Calculated properties

Within HSE06-D3(BJ)//r2SCAN+rVV10, the etch step (*O)3SiF + HCl(g) + NH3(g) → (*O)2SiClF + *OH + NH3(g) (HCl breaking the Si-O back bond, with NH3 as the proton's relay) on α-cristobalite SiO2(101) surface with 4.9 single silanols/nm² (periodic slab with a lateral area of 1.63 nm²) (remark: not checked against measurements; a proton is already shared or passed in the adsorbed state) is found to have an energy change on co-adsorbing the two unreacted molecules (negative means bound) of -1.98 eV. Within r2SCAN+rVV10, the etch step (*N)2(*NH)Si(OH) + HF(g) + NH3(g) → (*N)2SiF(OH)···*NH2 + NH3(g) (HF adding across the Si-N back bond (to *NH), with NH3 as the proton's relay) on (0001) surface of β-Si3N4 terminated by OH (6.0 nm⁻²) and NH (6.0 nm⁻²) (periodic slab with a lateral area of 1.50 nm²) (remark: not checked against measurements; a proton is already shared or passed in the adsorbed state; the surface is metastable, as it has a lower form) is found to have an energy change on co-adsorbing the two unreacted molecules (negative means bound) of -1.58 eV.